Calculated properties

tetragonal Au₂BaSe₂ [I4₁/amd]
functional: r2SCAN
theoretical density: 7.66 g/cm3
energy relative to the most stable decomposition products: -10 meV atom⁻¹
atomization energy per atom: 3.81 eV per atom

TiVW4 [P4/mmm]
functional: r2SCAN
ΔH_f: -0.05 eV per atom

rhombohedral CCaN₂ [R3̄m]
functional: PBEsol
net magnetic moment μ: 0.00 Bohr magnetons per atom

rhombohedral FNa₃O₃Se [R3m]
functional: r2SCAN
static relative permittivity: 5.7